According to optB88-vdW, Cu substituting for Ta (site 2 of 2) in 4Hb-TaSe2 (P63/mmc) (1 in 12) (remark: doubtful: it includes the strain energy of another functional's geometry) has a ΔE$_{sub}$ of 3.24 eV. At the DSH level, monoclinic Al$_6$P$_3$As$_2$Sb (Cm, No. 8) shows a calculated largest energy gap near the Fermi level of 1.713 eV and a calculated energy gap between occupied and unoccupied states of 1.713 eV. According to LDA, the (100) tetragonal TlHF$_2$ surface (I4/mcm, No. 140) (5.9 Å thick film) (remark: doubtful: it includes the strain energy of another functional's geometry) has a surface energy γ of 0.24 J/m^2. According to MACE-MPA-0 (machine-learned potential), tetragonal La$_3$Cu$_4$P$_4$O$_2$ (I4/mmm, No. 139) has a volume of 16.7 Å^3/atom. At the r2SCAN+SOC level, hexagonal Y$_3$Pd$_2$Sn$_3$ (P-62m, No. 189) (remark: doubtful: it includes the strain energy of another functional's geometry) shows an E$_{form}$ of -0.89 eV/atom. According to BLYP, the (110) surface of CdSn3Se4 (P4/mmm) (8.8 Å film) (remark: doubtful: it includes the strain energy of another functional's geometry) has a surface energy γ of 0.14 J/m^2. At the WC level, tetragonal La$_2$Rh$_4$AuAs$_3$ (P-4m2, No. 115) (remark: doubtful: the average over energy may be far from the value at the Fermi level itself, and can even change the other way) shows a density of states within about 0.4 eV of the Fermi energy of 0.612 states/eV per atom. According to PBEsol, the (001) monoclinic IrInO$_4$ surface (P2/c, No. 13) (5.3 Å thick film) has an E$_{vac}$ − E$_F$ of 5.79 eV. At the SCAN level, neutral O$_{i}$ in tetragonal Pd$_5$Sn$_7$ (I4mm, No. 107) (36-atom supercell) shows a density of states within about 0.4 eV of the Fermi energy of 0.329 states/eV per atom. According to HISS, a sheet of AcFBrI (remark: doubtful) has a conduction band minimum below the vacuum level of 2.64 eV. At the SCAN level, the (110) orthorhombic Sr$_2$OTe surface (Cmcm, No. 63) (12.2 Å thick film) (remark: doubtful: it includes the strain energy of another functional's geometry) shows a surface energy γ of 0.71 J/m^2. At the r2SCAN level, the (101) tetragonal Y$_5$Sn$_3$ surface (I4/mcm, No. 140) (5.4 Å thick film) shows a surface energy γ of 0.99 J/m^2.